At the PBEsol level, C at the coincidence interface of Ir(111) with bcc Ta(110) (one solute atom per 0.77 nm², matched at 6:5 surface cells, rotated by 19.5°, Ta strained by 0.8% and -1.3%) (remark: the same calculation in r2SCAN missed its lab check; an idealized interface, with no sites tried inside the Ta; the conductor would break within itself first) shows a solute-induced change in the work of separation per solute atom in the Rice-Wang model, solute on the Ta side after fracture (negative = embrittling) of -1.09 eV.